## rhombohedral HfSiO4 (R-3m), +1.5% biaxial strain in the (0001) plane
LDA results
conduction-band effective mass: 0.65 m₀

## SiO2 (C2)
r²SCAN results
conduction-band effective mass: 0.54 m₀
measured: SiO2 (amorphous): electron mass = 0.5 m_e (film, tunnelling effective mass, thermally grown thin oxide, Fowler-Nordheim tunnelling)

## monoclinic Zn2CdMgO4 (Pm), +2% uniaxial strain along [001], other dimensions held
PBE+D3 results
conduction-band effective mass: 0.16 m₀

## hexagonal AlBNP (P-6m2)
optB86b-vdW results
conduction-band effective mass: 0.22 m₀

## ZrSn2SiO8 (P3m1)
r²SCAN results
conduction-band effective mass: 0.77 m₀

## monoclinic Y2GaInN4 (Pm)
r²SCAN results
conduction-band effective mass: 0.14 m₀

## tetragonal Sn2Ba3O7 (I4/mmm)
r²SCAN results
conduction-band effective mass: 0.37 m₀

## BiSbS3, sheet
PBEsol+D3(BJ) results
conduction-band effective mass: 0.15 m₀

## 1T-SnSe2 (P-3m1), +3.6% shear strain between [1-100] and [0001]
rev-vdW-DF2 results
remark: doubtful: the gap is so narrow that the bands may be inverted
conduction-band effective mass: 0.26 m₀
measured: unstrained SnSe2 (trigonal, P-3m1): electron mass = 2.9 m_e (density-of-states)

## CdZn3S3Se (R3m)
PBEsol+D3(BJ) results
conduction-band effective mass: 0.14 m₀

## GaAl3O6 (R3)
r²SCAN results
conduction-band effective mass: 0.40 m₀

## W3MoS3Se5 (P3m1)
GFN1-xTB (tight binding) results
conduction-band effective mass: 1.01 m₀

## monoclinic W4S3Se5 (Cm), -0.75% biaxial strain in the (100) plane
PBE+D3(BJ) results
remark: doubtful
conduction-band effective mass: 0.46 m₀

## rhombohedral InCdYO4 (R3m)
LDA results
conduction-band effective mass: 0.21 m₀

## monoclinic AlGa5As6 (Cm)
GGA-PBEsol results
conduction-band effective mass: 0.05 m₀

## rhombohedral SiGe (R-3m)
GGA-PBEsol results
conduction-band effective mass: 0.21 m₀